DFT results

* ScSbSeTe2 [R3m], two-dimensional crystal, 1 layer: vdW-DF-C09 (remark: doubtful) ionization energy 4.4 eV